1. Li4Mn2Br7Cl (P1), close pair: HSEsol (remark: doubtful: it includes the strain energy of another functional's geometry) E_int of the pair (< 0 for attraction) -0.003 eV
2. Cd5CuZnSTe6 (P1), distant pair: r2SCAN meta-GGA E_int of the pair (< 0 for attraction) -0.155 eV
3. Hf2Zr5TaON7 (P1), close pair: PET-OMat-S (machine-learned potential) E_int of the pair (< 0 for attraction) 0.142 eV
4. Mg3Nb2O7F (P1), close pair: r2SCAN meta-GGA (remark: doubtful: it includes the strain energy of another functional's geometry) E_int of the pair (< 0 for attraction) 0.057 eV
5. Ca5H5BrCl9 (P1), near pair: HISS+SOC (remark: doubtful: it includes the strain energy of another functional's geometry) E_int of the pair (< 0 for attraction) -0.002 eV
6. La4Pt2Pd6Al7Ni (C2), near pair: HSE06 hybrid DFT (remark: doubtful: it includes the strain energy of another functional's geometry) E_int of the pair (< 0 for attraction) -0.081 eV
7. La3Co3Ni3As5P (Cmme), close pair: HISS (remark: doubtful: it includes the strain energy of another functional's geometry) E_int of the pair (< 0 for attraction) -0.075 eV
8. AlSn5Ge8Te14 (Cm), distant pair: r2SCAN meta-GGA (remark: doubtful) E_int of the pair (< 0 for attraction) -0.117 eV
9. In8PCAs6 (P1), close pair: r2SCAN meta-GGA (remark: doubtful: the reference from which the result counts may be unsound) E_int of the pair (< 0 for attraction) 0.010 eV
10. InSn5O3F3Br3 (P1), middle pair: PET-OMat-S (machine-learned potential) E_int of the pair (< 0 for attraction) -0.101 eV
11. Pt3Pd3S11Cl (P1), distant pair: r²SCAN+D3(BJ) E_int of the pair (< 0 for attraction) 0.033 eV
12. Ca3Ta3WN7Cl (Cm), near pair: DFT (PBEsol) (remark: doubtful: the cells may differ in a second way, such as a distortion that only some of them made, so their differences needn't come from the stated change) E_int of the pair (< 0 for attraction) -3.656 eV